Simulation summary

| crystal | space group | theory | result |
|---|---|---|---|
| La4IrPdTe2 | P2/m, monoclinic | r²SCAN+rVV10 | mean Bader basin volume (La) 23.4 Å³; mean Bader basin volume (Ir) 34.1 Å³; mean Bader basin volume (Pd) 32.6 Å³; mean Bader basin volume (Te) 41.7 Å³ |
| Mg5Te4Se | P3m1, trigonal | r²SCAN with spin–orbit coupling | valence spin splitting 0.00 meV; conduction spin splitting 0.00 meV |
| Sr2Ca2Zn3Si5 | P-6m2, hexagonal | r2SCAN | absorption of a small sphere in water (400 to 700 nm) 16 μm²/μm³; absorption of a small sphere in water (700 to 1350 nm) 6.6 μm²/μm³ |
| Sn(AsO4)F | Pnma, orthorhombic | r2SCAN | mean Bader basin volume (Sn) 9.6 Å³; mean Bader basin volume (As) 7.6 Å³; mean Bader basin volume (O) 16.4 Å³; mean Bader basin volume (F) 14.7 Å³ |
| Lu5Zr3Ni16As12 | P-62m, hexagonal | r2SCAN | mean Bader basin volume (Lu) 14.2 Å³; mean Bader basin volume (Zr) 13.0 Å³; mean Bader basin volume (Ni) 12.7 Å³; mean Bader basin volume (As) 18.3 Å³ |
| LaAgSi | P63mc, hexagonal | r2SCAN | field gradient Vzz (Si) -1.44 ×10²¹ V/m²; field gradient's asymmetry (Si) 0.00 |
| HfMnRuPt | F-43m, cubic | r2SCAN | unscreened plasma energy of free electrons 3.06 eV; lowest plasmon 14.18 eV; sunlight absorbed by an opaque piece 45 %; daylight through a 10 nm film 25 %; mean interband ε2 from 800 to 2500 nm 39 |
| PtZnSn | F-43m, cubic | r2SCAN | bulk modulus 122 GPa |
| Y2IrCu2 | C2/c, monoclinic | r2SCAN | states at the Fermi level 0.48 per eV per atom |
| CaLaPd5Si2 | P4/mmm, tetragonal | r2SCAN | mean Bader charge (Ca) 1.45 e; mean Bader charge (La) 1.49 e; mean Bader charge (Pd) -0.70 e; mean Bader charge (Si) 0.27 e |
| RuS3Cl8 | P-1, triclinic | r²SCAN+rVV10 shifted to the HSE06 gap | refractive index at long wavelengths 2.20; electronic permittivity 4.84; refractive index at 589 nm 2.34; birefringence at long wavelengths 0.088; birefringence at 589 nm 0.114; Abbe number 11 |
| NiNTe | P21/c | HSE06 | calculated band gap 0.00 eV |
| AlAsSe4 | C2/c | r²SCAN+rVV10 | volume 29.0 Å³ per atom |
| Ti4ZnGaC2 | P-6m2, hexagonal | r2SCAN | density 5.33 g/cm³ |
| sodium disilicate (Na2Si2O5) | Pna21, orthorhombic | r2SCAN | electrons per atom (filled shells, Si 3p) 0.9; band centre from the valence band top (filled shells, Si 3p) -4.33 eV; electrons per atom (filled shells, O 2p) 5.2; band centre from the valence band top (filled shells, O 2p) -2.34 eV |
| LaRhGeO | P4/nmm, tetragonal | r2SCAN | shear modulus 45.3 GPa; Young's modulus 117 GPa; Poisson ratio 0.29; density 7.41 g/cm³; hydrostatic bulk modulus 88.6 GPa; universal anisotropy index 0.84 |
| C7H4Cl2N4 | P21/c, monoclinic | r²SCAN+rVV10 shifted to the HSE06 gap | onset of direct absorption at 1 per μm 4.37 eV; calculated onset above band gap 0.33 eV; onset of direct absorption at 10 per μm 4.47 eV; direct absorption at 589 nm 0.00 per μm; efficiency of an ideal solar cell 0.5 μm thick by direct absorption 0.0 % |
| Y2Pt7Al12 | P-6, hexagonal | r2SCAN | volume 16.7 Å³ per atom |
| Ti2O3 | Immm | r²SCAN+U | electron effective mass 2.30 electron masses |
| BaRhBi | C2/m | r²SCAN+rVV10 | volume 29.5 Å³ per atom |
| Sc8MgHf2 | C2/m | r2SCAN | states at the Fermi level per eV per atom of its element (Sc 3d) 1.00; states at the Fermi level per eV per atom of its element (Hf 5d) 0.73 |
| Ir6Zn5Sn | Immm, orthorhombic | r2SCAN | states at Fermi level with spin-orbit coupling 0.35 per eV per atom |
| Hf2GeP | P63/mmc, hexagonal | r2SCAN | states at Fermi level with spin-orbit coupling 0.55 per eV per atom |
| IrSCl | P3m1, trigonal | r2SCAN | r2SCAN gap without the coupling 1.78 eV |
| Hg3UF6 | P-31m, trigonal | r²SCAN+rVV10 | permittivity at 633 nm (ε1) -5.2; permittivity at 633 nm (ε2) 1.1 |
| TiZnBi | I4/mmm, tetragonal | r2SCAN | site moments (Ti) 0.23 μB |
| C14H28N4O18S2V2 | P-1, triclinic | r²SCAN+rVV10 | bulk over shear modulus 2.26; longitudinal sound speed 4.39 km/s; transverse sound speed 2.32 km/s; mean sound speed 2.59 km/s; Debye temperature 375 K; minimum lattice thermal conductivity 1.2 W/(m K) |
| Ti13Ir8Al9 | R3m, rhombohedral | r2SCAN | net spin moment (with spin-orbit coupling) 0.94 μB per formula unit |
| CdAlAsSe | R3m, rhombohedral | r²SCAN+rVV10 shifted to the HSE06 gap | calculated onset above band gap 0.07 eV; onset of direct absorption at 10 per μm 3.29 eV; direct absorption at 589 nm 1.1 per μm; efficiency of an ideal solar cell 0.5 μm thick by direct absorption 19.6 % |
| Ca2MgNi3As4 | P-4m2 | r2SCAN | electrons per atom (filled shells, Ni 3d) 8.9; band centre from the Fermi level (filled shells, Ni 3d) -1.98 eV; electrons per atom (filled shells, As 4s) 1.7; band centre from the Fermi level (filled shells, As 4s) -11.56 eV; electrons per atom (filled shells, As 4p) 4.2; band centre from the Fermi level (filled shells, As 4p) -3.80 eV |
| Y3GaC3 | Pmma, orthorhombic | r2SCAN | wavelength (dip in reflectance) 610 nm; reflectance (dip in reflectance) 38 % |
| USn2Se4 | Pbam, orthorhombic | r²SCAN+rVV10 shifted to the HSE06 gap | refractive index at 589 nm (along a) 3.31; refractive index at 589 nm (along b) 3.01; refractive index at 589 nm (along c) 3.42 |